Computed values

Within r2SCAN+U, VMg₄O₅ [R3̄m] is found to have a G of 127 GPa and a Young's modulus of 306 GPa.
Within DFT-r2SCAN, Au₄Ag₁₁Li [I4/mmm] is found to have a G of 28 GPa and a Young's modulus of 77 GPa.
Within DFT-r2SCAN, Nb₃InS₆ [P6₃22] is found to have a G of 36 GPa and a Young's modulus of 85 GPa.
Ti₂CBr₂ [P3̄m1] was studied in r2SCAN+D4, where its G equals 35 GPa and its Young's modulus equals 88 GPa.
NbTlI₆ [R3] was studied in r2SCAN+rVV10, where its G equals 6 GPa and its Young's modulus equals 15 GPa.
Within DFT-r2SCAN, WV₅Si₂ [Pmn2₁] is found to have a G of 103 GPa and a Young's modulus of 267 GPa.
TaIrCsO₆ [Imma] was studied in DFT-r2SCAN, where its G equals 80 GPa and its Young's modulus equals 198 GPa.
Within r2SCAN+rVV10, ZrPd2Be3 [P6/mmm] is found to have a G of 64 GPa and a Young's modulus of 169 GPa.
SnZnBaAs [I4/mmm] was studied in r2SCAN+rVV10, where its G equals 27 GPa and its Young's modulus equals 69 GPa.
Within r2SCAN+rVV10, Co₅Ta₂Hf₃Li₃Ge₅ [R3m] is found to have a G of 102 GPa and a Young's modulus of 256 GPa.
Within DFT-r2SCAN, Sn₂ZnCdGeTe₅ [R3m] is found to have a G of 20 GPa and a Young's modulus of 50 GPa.
Within DFT-r2SCAN, AlPt₄Li₃ [Im3̄m] is found to have a G of 69 GPa and a Young's modulus of 180 GPa.
germanium diselenide (GeSe₂) [Fdd2] was studied in r2SCAN+rVV10, where its G equals 13 GPa and its Young's modulus equals 32 GPa. Measurements on GeSe2 (amorphous) find a shear modulus of 10 GPa and a Young's modulus of 27.5 GPa.
IrMgSrBaO₆ [F4̄3m] was studied in DFT-r2SCAN, where its G equals 83 GPa and its Young's modulus equals 208 GPa.
TaLi₅O₅ [C2/m] was studied in DFT-r2SCAN, where its G equals 75 GPa and its Young's modulus equals 184 GPa.
Within r2SCAN+rVV10, Sr₇Ge₅N₄ [P2₁/m] is found to have a G of 35 GPa and a Young's modulus of 86 GPa.
Within r2SCAN+rVV10, platinum disulfide (PtS₂) [Fd3̄m] is found to have a G of 31 GPa and a Young's modulus of 79 GPa.
Within DFT-r2SCAN, ordered Ba₀.₅Ca₀.₅Au₂ [P6/mmm] is found to have a G of 18 GPa and a Young's modulus of 49 GPa.
Within DFT-r2SCAN, MoWBi₄O₁₂ [P2₁] is found to have a G of 49 GPa and a Young's modulus of 110 GPa.
ScCsP₂Se₆ [P2₁3] was studied in r2SCAN+rVV10, where its G equals 9 GPa and its Young's modulus equals 25 GPa.
Within r2SCAN+rVV10, NbSI₃ [C2] is found to have a G of 10 GPa and a Young's modulus of 24 GPa.
CoWB [Pnma] was studied in DFT-r2SCAN, where its G equals 215 GPa and its Young's modulus equals 536 GPa.
Within DFT-r2SCAN, In₃Mg₂Ag₃S₈ [R3̄m] is found to have a G of 33 GPa and a Young's modulus of 87 GPa.
Pt₂B [Pnnm] was studied in DFT-r2SCAN, where its G equals 63 GPa and its Young's modulus equals 175 GPa.
CsCl-type InNi was studied in DFT-r2SCAN, where its G equals 46 GPa and its Young's modulus equals 125 GPa.
nickel chromate (NiCrO₄) [Cmcm] was studied in r2SCAN+U, where its G equals 54 GPa and its Young's modulus equals 133 GPa.
Within DFT-r2SCAN, dysprosium monosulfide (DyS) [Fm3̄m] is found to have a G of 49 GPa and a Young's modulus of 128 GPa.
Within DFT-r2SCAN, SnGa₂Se₃ [P3m1] is found to have a G of 11 GPa and a Young's modulus of 28 GPa.
Within r2SCAN+U, FeSbO₂F₂ [C2/c] is found to have a G of 52 GPa and a Young's modulus of 125 GPa.
Within DFT-r2SCAN, Al₃Ga₂Sr₄Ge₁₈ [P23] is found to have a G of 35 GPa and a Young's modulus of 88 GPa.
BeAl4Te7 [C2] was studied in DFT-r2SCAN, where its G equals 22 GPa and its Young's modulus equals 54 GPa.
Within DFT-r2SCAN, YAlTeO6 [P-31c] is found to have a G of 86 GPa and a Young's modulus of 220 GPa.